Ca3 Mo2 O7 (space group Cmc21); r2SCANh; E_f -2.7 eV/atom
As16 Hg1 Mg15 P16 Sn16 (space group C2); HSEsol; E_f -0.3 eV/atom
B2 H3 O14 Sc1 Zn8 (space group C2), no spin; r2SCANh; E_f -1.8 eV/atom
Sb2 Se1 Zr3 (space group Immm); r2SCAN meta-GGA; E_f -0.9 eV/atom
cadmium uranate (space group Cmmm); r2SCAN meta-GGA; E_f -2.7 eV/atom
Cs2 F4 Mg1 (space group I4/mmm); r2SCAN meta-GGA; E_f -3.3 eV/atom
O3 Sc1 V1 (space group Ibca); r2SCAN meta-GGA; E_f -3.2 eV/atom
Ag2HfF6 (space group P-62m); r2SCAN meta-GGA; E_f -2.8 eV/atom
B3 Mn5 (space group I4/mcm); r2SCAN meta-GGA; E_f -0.3 eV/atom
Mn1 Pd2 (space group Pnma); r2SCAN meta-GGA; E_f -0.5 eV/atom
Al1 O3 Sb1 (space group R3m); DFT-LDA; E_f -2.4 eV/atom
cubic perovskite CaNbO3; r2SCAN+rVV10; E_f -3.0 eV/atom